Computed values

At the SCAN level, B₂O₃-I (initial structure: P3121) shows an E_f of -2.6 eV per atom. In experiments on B2O3 (P3121), the formation enthalpy is -2.637 eV/atom (hexagonal).

According to DFT-HSE06, Zr₃Nb₃N₄O₆ [#38] (remark: doubtful: it includes the strain energy of another functional's geometry) has an E_f of -2.3 eV per atom.

At the DFT-PBEsol level, RbRuO₃ [#14] (remark: not the ground state) shows an E_f of -1.2 eV per atom.

At the SevenNet-0 (machine-learned potential) level, CaPdGa₂Ge [#107] shows an E_f of -0.6 eV per atom.

According to PET-OMAD-S (machine-learned potential), AgSn2InTe4 [Imma] (Imma order with 62% unlike pairs) has an E_f of -0.2 eV per atom.

According to rev-vdW-DF2, Ca₃Ag₂Ga [#123] (remark: doubtful: it includes the strain energy of another functional's geometry) has an E_f of -0.4 eV per atom.

According to SevenNet-l3i5 (machine-learned potential), ordered ScAs₀.₅Sb₀.₅ [#74] has an E_f of -1.1 eV per atom.

According to RPA@r2SCAN, Ir₃Pd₅ [#123] has an E_f of 0.1 eV per atom.

According to DFT-r2SCAN, Hf₃Ta₃In₂ [#107] has an E_f of -0.1 eV per atom.

At the rev-vdW-DF2 level, Ga₄S₃Se₂Te [#8] shows an E_f of -0.5 eV per atom.

At the DFT-r2SCAN level, CoGe [P63/mmc] (started as wurtzite) shows an E_f of 0.4 eV per atom.

According to RPA@r2SCAN, ZrTaMo₄ [#65] has an E_f of -0.1 eV per atom.

According to DFT-r2SCAN, WNi₂ [#139] has an E_f of 0.0 eV per atom.

According to DFT-HSE06, TlCdF₃ [#221] (remark: doubtful: two programs disagree under PBEsol) has an E_f of -2.1 eV per atom.

According to DFT-PBEsol, Li2CaGeSe4 [I-42m] has an E_f of -1.1 eV per atom.

According to DFT-r2SCAN, CoNiAl₂ [#139] has an E_f of -0.6 eV per atom.

According to DFT-HSE06, CdZn2Se3 [P3m1] has an E_f of -0.8 eV per atom.

According to PET-MAD-S 1.6 (machine-learned potential), SnZn₄SeTe₄ [#139] has an E_f of -0.3 eV per atom.

At the SCAN level, KPbBr₃ [#167] (remark: doubtful: it includes the strain energy of another functional's geometry) shows an E_f of -1.5 eV per atom.

According to DFT-PBEsol, CsAg2P [I41/amd] has an E_f of -0.1 eV per atom.

At the PET-OMat-S (machine-learned potential) level, InGa3Al2N6 [R3] shows an E_f of -0.7 eV per atom.

At the DFT-r2SCAN level, NbVFe₆ [#187] (remark: doubtful: it relaxed to a cell whose proportions differ from the given one's by over 8%) shows an E_f of 0.1 eV per atom.

At the DFT-HSE06 level, TiAg₂Al [#123] shows an E_f of 0.0 eV per atom.

According to DFT-PBEsol, HfAuGa [#189] has an E_f of -0.5 eV per atom.